Calculated properties

With PET-OMat-S (machine-learned potential), we obtain for triclinic Ag3NiCo3Ru (space group P1, #1) a bulk modulus B of 139 GPa.
With PET-MAD-S 1.6 (machine-learned potential), we obtain for Sr3Cu2Sn4 (space group C2/m) a bulk modulus B of 42 GPa.
With PET-OMat-S (machine-learned potential), we obtain for monoclinic Cu2Ag7 (space group C2/m, #12) a bulk modulus B of 94 GPa.
Calculations on monoclinic Co2Sc2Si (space group C2/c, #15) with PBEsol yield a bulk modulus B of 136 GPa.
Calculations on orthorhombic Mo2VZr3Ge4 (space group Amm2, #38) with r²SCAN yield a bulk modulus B of 166 GPa.
With SevenNet-l3i5 (machine-learned potential), we obtain for tetragonal ordered Cs0.75K0.25AgF3 (space group P422, #89) a bulk modulus B of 23 GPa.
Calculations on tetragonal Si3Ge2Sn (space group I-4m2, #119) with PBEsol yield a bulk modulus B of 74 GPa.
Calculations on CdZr3 (space group Fmmm) with SevenNet-0 (machine-learned potential) yield a bulk modulus B of 102 GPa.